{"formula": "Na2WMoO6", "sg": "Fm-3m", "xc": "r2SCAN meta-GGA", "energy of formation [eV/atom]": -2.25}
{"formula": "HfSnO4", "sg": "Cmmm", "xc": "r2SCAN meta-GGA", "energy of formation [eV/atom]": -2.81}
{"formula": "ScO", "sg": "Fm-3m", "xc": "r2SCAN meta-GGA", "width of the clear window above the lowest plasmon [eV]": 2.75, "width of the hyperbolic range of photon energy [eV]": 0.00, "chroma C*": 4, "lightness L*": 96, "redness a*": 0.00, "yellowness b*": 4}
{"formula": "NaLuF4", "sg": "P3", "case": "temperature: 300", "xc": "Boltzmann equation in r2SCAN", "mean lattice thermal conductivity in r2SCAN at 300 K [W/(m K)]": 2.34, "lattice thermal conductivity in its worst direction at 300 K by the Boltzmann equation in r2SCAN [W/(m K)]": 2.20, "ratio of the best direction's lattice thermal conductivity to the worst's at 300 K by the Boltzmann equation in r2SCAN": 1.19, "mean width of the phonons, as a share of their frequency, in r2SCAN at 300 K [%]": 3.9, "share of the lattice thermal conductivity that is tunnelling between modes at 300 K by the Boltzmann equation in r2SCAN [%]": 21.00}
{"formula": "BeWO4", "sg": "I41/amd", "case": "temperature: 300", "xc": "Boltzmann equation in r2SCAN+U", "mean lattice thermal conductivity in r2SCAN+U at 300 K [W/(m K)]": 22.9, "lattice thermal conductivity in its worst direction at 300 K by the Boltzmann equation in r2SCAN+U [W/(m K)]": 20.19, "ratio of the best direction's lattice thermal conductivity to the worst's at 300 K by the Boltzmann equation in r2SCAN+U": 1.20, "mean width of the phonons, as a share of their frequency, at 300 K by the Boltzmann equation in r2SCAN+U [%]": 1.20, "share of the lattice thermal conductivity that is tunnelling between modes at 300 K by the Boltzmann equation in r2SCAN+U [%]": 2.00}
{"formula": "PoSe2", "sg": "P-3m1", "xc": "optB86b-vdW", "energy of formation [eV/atom]": -0.12}
{"formula": "Fe2TiO5", "sg": "C2/c", "xc": "r2SCAN+U", "lowest optical vibration at Γ [cm⁻¹]": 95}
{"formula": "InSbO4", "sg": "Cmmm", "xc": "r2SCAN+rVV10 with independent particles and HSE06's gap", "spread of the onset of absorption between polarisations [eV]": 0.46, "electronic permittivity by independent particles": 3.81, "limiting solar efficiency of a film 500 nm thick [%]": 1.8, "absorption coefficient at 589 nm [per μm]": 0.00}
{"formula": "Mo2C8O2NCl2F2", "sg": "Amm2", "xc": "r2SCAN meta-GGA", "width of the clear window above the lowest plasmon [eV]": 0.47, "width of the hyperbolic range of photon energy [eV]": 2.16, "chroma C*": 35, "lightness L*": 62, "redness a*": 4, "yellowness b*": 35}
{"formula": "ZnGeAs2", "sg": "Pbam", "xc": "HSE06 with spin-orbit coupling", "band gap by HSE06 with spin-orbit coupling [eV]": 0.29, "inversion energy by HSE06 (negative if inverted) [eV]": 0.29}
{"formula": "NbVO3F", "sg": "Cc", "xc": "r2SCAN+U", "largest atomic moment [μB]": 2.09, "magnetisation [T]": 0.00, "lead of parallel spins over the best other order [meV per magnetic atom]": -1}
{"formula": "Li2Mg4InGa3Al2Te10", "sg": "P2", "case": "gap: HSE06, wavelength: 589, thickness: 500", "xc": "r2SCAN+rVV10 with independent particles and HSE06's gap", "absorption coefficient at 589 nm [per μm]": 6.13, "limiting solar efficiency of a film 500 nm thick [%]": 18.1, "electronic permittivity by independent particles": 7.22}
{"formula": "K2CdZn2GeTe6", "sg": "C2/c", "case": "temperature: 300", "xc": "r2SCAN meta-GGA", "lattice thermal conductivity along c at 300 K by the Boltzmann equation in r2SCAN [W/(m K)]": 0.18}
{"formula": "Nb4SnTe", "sg": "P4mm", "xc": "r2SCAN+rVV10", "energy of formation [eV/atom]": -0.16}
{"formula": "Be2GeSiN4", "sg": "Pmn21", "xc": "HSE06 hybrid DFT", "volume [Å³/atom]": 8.7}
{"formula": "InSi2P", "sg": "P21", "xc": "r2SCAN+rVV10", "volume [Å³/atom]": 22.4}